## Cu$_{5}$NiRu$_{2}$(11$\bar{2}$0) slab [P3m1, #156], 3.9 Å thick layer
HISS results
DOS near E$_{F}$ (about ±0.2 eV): 0.273 states/eV per atom
degree of spin polarisation around E$_{F}$: 27.80 %
maximum site-projected spin moment: 1.853 μB

## Al$_{2}$LaGe$_{2}$, thin (11$\bar{2}$0)-oriented layer, approximately 8 Å thick
r²SCAN results
DOS near E$_{F}$ (about ±0.2 eV): 0.511 states/eV per atom

## Zr3FeN [Cmcm], (110) surface, 9.3 Å film
PBEsol results
DOS near E$_{F}$ (about ±0.2 eV): 0.845 states/eV per atom

## RuSc$_{6}$P$_{2}$ [P$\bar{6}$2m, #189]
HSEsol+SOC results
DOS near E$_{F}$ (about ±0.2 eV): 0.924 states/eV per atom

## Au$_{6}$RuHf$_{2}$(001) slab [C2/m, #12], 12.4 Å thick layer
optB88-vdW results
DOS near E$_{F}$ (about ±0.2 eV): 0.379 states/eV per atom

## ZnCu$_{2}$Mg$_{4}$(0001) slab [R$\bar{3}$m, #166], 7.0 Å thick layer
PBEsol results
remark: doubtful
DOS near E$_{F}$ (about ±0.2 eV): 0.385 states/eV per atom

## MoTa [C2/m, #12]
r2SCAN+SOC results
DOS near E$_{F}$ (about ±0.2 eV): 0.628 states/eV per atom

## Ru$_{2}$Si, thin (010)-oriented layer, thickness of about 8 Å, with substitution of the outermost Ru by Co
PBEsol results
DOS near E$_{F}$ (about ±0.2 eV): 1.053 states/eV per atom
degree of spin polarisation around E$_{F}$: -29.79 %
maximum site-projected spin moment: 1.197 μB

## NbRb$_{2}$Br$_{2}$I$_{4}$ [C2/m, #12]
r²SCAN results
remark: doubtful: a missing or small moment may come from starting with too little spin, or none
DOS near E$_{F}$ (about ±0.2 eV): 1.001 states/eV per atom

## Ag$_{2}$ScY$_{3}$(101) slab [P4/mmm, #123], 17.0 Å thick layer
mBEEF results
DOS near E$_{F}$ (about ±0.2 eV): 1.005 states/eV per atom

## SnRh$_{2}$Y$_{3}$, thin (101)-oriented layer, ~10 Å thick, indexed on the ordered crystal's axes, outermost Rh replaced by Co
r²SCAN results
DOS near E$_{F}$ (about ±0.2 eV): 0.610 states/eV per atom

## ordered ScAs$_{0.5}$Sb$_{0.5}$ [P4/mmm, #123]
WC results
DOS near E$_{F}$ (about ±0.2 eV): 0.144 states/eV per atom

## Ta3W4 [I4/mmm], (001) surface, 11.3 Å film
HSE06 results
DOS near E$_{F}$ (about ±0.2 eV): 0.636 states/eV per atom

## Y$_{3}$GeTe$_{2}$(100) slab [Immm, #71], 8.4 Å thick layer
r2SCAN+SOC results
DOS near E$_{F}$ (about ±0.2 eV): 0.521 states/eV per atom

## Bi$_{2}$Sn$_{3}$PdSr$_{3}$, thin (10$\bar{1}$0)-oriented layer, ~14 Å thick, indexed on the ordered crystal's axes, outermost Sr replaced by Ca
PBEsol results
DOS near E$_{F}$ (about ±0.2 eV): 0.338 states/eV per atom

## Pd$_{3}$Co(110) slab [P4/mmm, #123], 5.7 Å thick layer
HSE06 results
DOS near E$_{F}$ (about ±0.2 eV): 0.248 states/eV per atom
degree of spin polarisation around E$_{F}$: -24.26 %
maximum site-projected spin moment: 2.544 μB